| Compound | Symmetry | Case | Theory | Remark | net spin moment [μB/atom] | experiment |
|---|---|---|---|---|---|---|
| NiMnGe | P63/mmc | ferromagnetic alignment | hybrid DFT (HSE06) | - | 1.3 | - |
| Cu2SmLiP2 | P-3m1 | - | DFT (PBEsol) | - | 0.9 | - |
| Ir3Ga | Fm-3m | - | DFT (r2SCAN) | - | 0.4 | - |
| ReMnB8 | P2/m | at the lattice parameters of MnFeB8 | SCAN | - | 0.1 | - |
| AlFe2BiO6 | P4/mmm | - | DFT (r2SCAN) | - | 0.7 | - |
| Au3Ni4 | I4/mmm | - | WC | - | 0.3 | - |
| Al7Co5 | Amm2 | - | GAM | - | 0.3 | - |
| Mn4FeAl2O | P-3m1 | - | DFT (PBEsol) | - | 1.0 | - |
| Co4TiZrSc2 | P4/mmm | - | DFT (r2SCAN) | doubtful | 0.3 | - |
| CoPt2W | Cmcm | external pressure of 6 GPa | DFT (PBEsol) | - | 0.1 | - |
| SnMnTl2Te4 | I-42m | - | TPSSh | - | 0.0 | - |
| NiPt3 | P4/mmm | [001] axis strained uniaxially by -0.8% | AM05 | - | 0.3 | - |
| WMn2Al | P4/mmm | - | DFT-LDA | doubtful | 0.0 | - |
| Co7Fe | Fm-3m | - | LAK | - | 1.9 | - |
| Ni5PdFeMn | Amm2 | - | hybrid DFT (HSE06) | - | 1.4 | - |
| Pd2CoMn | C2/m | - | DFT (PBEsol) | - | 1.5 | - |
| NbCr3C4 | Pm-3m | - | DFT (r2SCAN) | - | 0.8 | - |
| IrAg2SrF8 | P2/m | at the lattice parameters of BaAg2IrF8 | DFT (r2SCAN) | - | 0.1 | - |
| Fe | Fm-3m | +1.5% uniaxial strain along [111] | DFT-LDA | doubtful | 0.0 | unstrained Fe (Im-3m): saturation moment per atom = 2.22 μB (ground state) |
| MoZrTi2O8 | P422 | at 3 GPa | DFT (PBEsol) | - | 0.2 | - |
| CrSI | Pmmn | - | rev-vdW-DF2+SOC | - | 1.0 | - |
| Co3NiAl4 | Im-3m | on the lattice of Co3PtAl4 | DFT (PBEsol) | - | 0.1 | - |
| PdFe2Mn3 | P3m1 | - | hybrid DFT (HSE06) | not the ground state | 3.2 | - |
| AlCoCuMn | F-43m | - | LDA+SOC | - | 1.0 | - |
| FeNaH3 | P63/mmc | udud magnetic order | AM05 | - | 0.0 | - |
| Ni4Rh | I4/mmm | under biaxial strain of +2% in the (001) plane | DFT (r2SCAN) | - | 0.8 | - |
| MnCa2O3 | Immm | [010] axis strained uniaxially by +3.6% | OFR2 | - | 0.0 | - |
| GdCaPTe | R3m | - | AM05+U | - | 1.8 | - |
| Ir4FeRu | Pmmm | - | DFT (r2SCAN) | - | 0.4 | - |
| InGaCuO4 | R3m | - | r²SCAN-L | - | 0.1 | - |
| Hf3Cr2In3 | Immm | spins alternating (010) planes | hybrid DFT (HSE06) | - | 0.0 | - |
| Pd5Fe | P4/mmm | - | hybrid DFT (HSE06) | - | 0.8 | - |